Computed values

At the r2SCAN+rVV10 level, (In, Ta)-codoped t-HfO<sub>2</sub> (P42/nmc) with dopants on 6.25% and 6.25% of cation sites, respectively (stress-free, one quasi-random Hf28In2Ta2O64 cell) (remark: the tetragonal cell is distorted, and is tetragonal only on average) shows an effective coordination number of In of 5.8, an average length of bonds to In of 2.170 Å, an effective coordination number of Hf of 6.5, an average length of bonds to Hf of 2.131 Å, an effective coordination number of Ta of 5.1 and an average length of bonds to Ta of 1.967 Å.
At the r2SCAN+rVV10 level, perovskite NdInO3 (stress-free, space group Pnma) (remark: not checked against measurements) shows an effective coordination number of In of 6, a Δr<sub>max</sub>(In) from the ideal site of 0.00 Å and a Δr<sub>max</sub>(O) from the ideal site of 0.75 Å.